ZrIr (space group Cmcm, #63) by HISS → density of states within about 0.2 eV of the Fermi level 0.256 states/eV per atom
ZrMoGe (space group Pnma), (010) surface, 7.1 Å film by r2SCAN → density of states within about 0.2 eV of the Fermi level 0.557 states/eV per atom
BaRh$_{2}$Ge$_{2}$ (space group I4/mmm, #139), (101) surface plane, 11.8 Å thick film by r²SCAN+SOC → density of states within about 0.2 eV of the Fermi level 0.563 states/eV per atom
Sc4Ru2PdGa (space group R-3m), (11-20) surface, 4.5 Å film by HSE06 → density of states within about 0.2 eV of the Fermi level 0.577 states/eV per atom
WNb₂CN₂ (space group P6̄m2, #187), (112̄0) surface plane, 8.8 Å thick layer by HSE06 → density of states within about 0.2 eV of the Fermi level 0.270 states/eV per atom
HfTiS2Se2 (space group P2/m), sheet, 1 layer by LDA (VWN) → density of states within about 0.2 eV of the Fermi level 0.146 states/eV per atom
SrMoF$_{6}$ (space group I4/m, #87) by AM05 (remark: doubtful: the average over energy may be far from the value at the Fermi level itself, and can even change the other way) → density of states within about 0.2 eV of the Fermi level 0.971 states/eV per atom
Ba$_{2}$SrGa (space group P4/mmm, #123), (110) surface plane, 5.8 Å thick film by PBEsol → density of states within about 0.2 eV of the Fermi level 1.144 states/eV per atom
Fe (space group R$\bar{3}$m, #166), (0001) surface plane, 19.3 Å thick film by r2SCAN → density of states within about 0.2 eV of the Fermi level 1.308 states/eV per atom
La$_{2}$Sc$_{2}$Ge$_{2}$N (space group I4/mmm, #139), (100) surface plane, 10.9 Å thick film by N12 → density of states within about 0.2 eV of the Fermi level 0.824 states/eV per atom
Rh$_{8}$In (space group I4/mmm, #139), (110) surface plane, 11.5 Å thick film by MVS → density of states within about 0.2 eV of the Fermi level 1.679 states/eV per atom
B31 NiSi, (001) surface plane, 13.8 Å thick film by HSE06 → density of states within about 0.2 eV of the Fermi level 0.256 states/eV per atom
CeNi$_{2}$Si$_{2}$ (space group I4/mmm, #139), (100) surface plane, 4.0 Å thick film by HSE06 → density of states within about 0.2 eV of the Fermi level 0.645 states/eV per atom
AuAg$_{4}$In (space group P3m1, #156), (11$\bar{2}$0) surface plane, 5.9 Å thick film by HSEsol (remark: doubtful) → density of states within about 0.2 eV of the Fermi level 0.253 states/eV per atom
YSc$_{2}$CuAl$_{3}$Ge$_{2}$ (space group Amm2, #38), (010) surface plane, 11.8 Å thick film by PBEsol → density of states within about 0.2 eV of the Fermi level 0.496 states/eV per atom
Ca2Pd2Cu, (100) film, about 7 Å thick (on the ordered crystal's own axes), with Mg for the outermost Ca by r2SCAN → density of states within about 0.2 eV of the Fermi level 0.389 states/eV per atom